Computed values

RPBE on rescaled rev-vdW-DF2 geometries predicts that subsurface interstitial B under the Al-terminated NiAl(100) surface (1.5 B atoms/nm², most stable site up to 2.15 Å deep) (remark: the same calculation in rev-vdW-DF2 missed its lab check on pure metals; a host atom moved far off its site; metastable, as a structure with a displaced host atom lies lower) has an E − E(B on surface) of 1.83 eV.